First-principles data

Crystal; Case; Method; Remark; Result
amorphous ternary oxide containing indium and zinc in a mole ratio of 1 to 5; "O atom (bonded to 1 In and 3 Zn; 3.55 Å from the defect) at an O vacancy (charge +2; the missing O was bonded to 4 Zn; nearest metals Zn at 1.9 Å, Zn at 2.0 Å, Zn at 2.1 Å, Zn at 2.5 Å and Zn at 2.9 Å)"; HSE06 on r2SCAN geometries; "such values missed their lab check; a learned potential made the glass; the sign means little, as η is near 1"; quadrupole coupling C_Q of ¹⁷O 1.76 MHz
absorbed moisture (a single H2O, molecular or as two -OH groups) in amorphous indium-gallium-zinc oxide with a metal atom ratio of 1:4:1; at a site beside a void where it rests at charge 0 as a whole molecule, with O bonded to In at 2.31 Å, Fermi level at the conduction band minimum, against water vapour; HSE06 (relaxed in HSE06); "a learned potential made the glass; not checked against measurements, and a related check on crystals missed; without dispersion; one site in one model"; formation energy (charge 0) -0.02 eV